First-principles data

Q: What does r²SCAN with HSE06 band edges give for Mn incorporated on the Cd sublattice in ordered Hg₀.₅Cd₀.₅O (C2/m) (chemical potentials set by the host's decomposition products) (remark: further charges may be stable; The perfect crystal gains by a distortion that a defect or a carrier set off in another calculation, so it is probably unstable at 0 K, and these numbers are for the undistorted form)?
A: The defect formation energy at the valence band maximum (q = +1) is 0.34 eV.

Task: estimate the r²SCAN with HSE06 band edges result for Pr on Ba's site in BaSi(PO4)2 (C2/m) (in the growth that favours it most).
Answer: defect formation energy at the valence band maximum (q = +1) -2.06 eV, defect formation energy at the valence band maximum (q = 0) 3.42 eV, defect formation energy at the valence band maximum (q = -1) 9.69 eV, defect formation energy at the valence band maximum (q = -2) 16.30 eV and defect formation energy at the valence band maximum (q = -3) 23.64 eV